DFT results

DFT-r2SCAN gives CrB-type YCo (Cmcm) a shear modulus of 31 GPa and a Young's modulus of 80 GPa.
DFT-r2SCAN predicts that cubic Mg1 N1 Y3 (Pm-3m) has a shear modulus of 53 GPa and a Young's modulus of 129 GPa.
DFT-r2SCAN gives hexagonal ordered CdSe0.75S0.25 (P6_3mc) a shear modulus of 15 GPa and a Young's modulus of 42 GPa.
r2SCAN+rVV10 gives orthorhombic B6 Na1 Si1 (Imma) a shear modulus of 153 GPa and a Young's modulus of 346 GPa.
r2SCAN+U predicts that trigonal Co1 Mg20 O21 (P-3m1) has a shear modulus of 132 GPa and a Young's modulus of 313 GPa.
DFT-r2SCAN gives tetragonal Pb1 Pd1 Ti1 (P-4) a shear modulus of 37 GPa and a Young's modulus of 101 GPa.
DFT-PBEsol predicts that hexagonal ordered Sn0.5Ge0.5C3 (P6_3mc) has a shear modulus of 10 GPa and a Young's modulus of 29 GPa.
r2SCAN+rVV10 gives monoclinic O8 Pb1 Sn3 (P2) a shear modulus of 77 GPa and a Young's modulus of 204 GPa.
DFT-r2SCAN predicts that monoclinic ordered CsHg0.75Zn0.25GaTe3 (C2/c) has a shear modulus of 10 GPa and a Young's modulus of 25 GPa.
DFT-r2SCAN gives orthorhombic Ba1 Pd3 Sb4 (Cmcm) a shear modulus of 14 GPa and a Young's modulus of 41 GPa.
DFT-PBEsol predicts that hexagonal Nb4 V3 (P6/mmm) has a shear modulus of 48 GPa and a Young's modulus of 131 GPa.
As measured, Si3N4 (P63/m) has a shear modulus of 125 GPa (β, ceramic, isotropic polycrystal) and a Young's modulus of 304 GPa (β, ceramic, sintered). DFT-r2SCAN gives β-silicon nitride (P6_3/m) a shear modulus of 131 GPa and a Young's modulus of 336 GPa.
r2SCAN+rVV10 predicts that hexagonal Ba1 Bi1 Na1 (P-62m) has a shear modulus of 19 GPa and a Young's modulus of 46 GPa.
DFT-r2SCAN predicts that SnGeSi2 (I-42d) has a shear modulus of 51 GPa and a Young's modulus of 125 GPa.
r2SCAN+D4 predicts that trigonal As2 Si2 Te5 (P-3m1) has a shear modulus of 26 GPa and a Young's modulus of 64 GPa.
DFT-r2SCAN predicts that trigonal copper antimony ditelluride (CuSbTe2) (P3m1) has a shear modulus of 23.7 GPa and a Young's modulus of 62.1 GPa.
DFT-r2SCAN gives monoclinic Ag4 Cd1 P12 (P2_1/c) a shear modulus of 29 GPa and a Young's modulus of 77 GPa.
r2SCAN+U predicts that Sr6Ni5O15 (R-3) has a shear modulus of 55 GPa and a Young's modulus of 143 GPa.
DFT-r2SCAN gives CdZnSb2 (Pca21) a shear modulus of 27 GPa and a Young's modulus of 69 GPa.
DFT-r2SCAN predicts that tetragonal Ba1 Ir2 Si6 Th1 (P4mm) has a shear modulus of 68 GPa and a Young's modulus of 172 GPa.
DFT-r2SCAN predicts that cubic Nb6 Sb1 Si1 (Pm-3) has a shear modulus of 75 GPa and a Young's modulus of 198 GPa.
r2SCAN+rVV10 predicts that tetragonal Ga4 Ge1 Sb2 Se1 (I-42m) has a shear modulus of 35 GPa and a Young's modulus of 87 GPa.
DFT-r2SCAN gives orthorhombic Pb1 Ra1 Si1 (Pmn2_1) a shear modulus of 13 GPa and a Young's modulus of 34 GPa.
DFT-r2SCAN gives orthorhombic Ga2 Ge1 O5 (Pnnm) a shear modulus of 63 GPa and a Young's modulus of 163 GPa.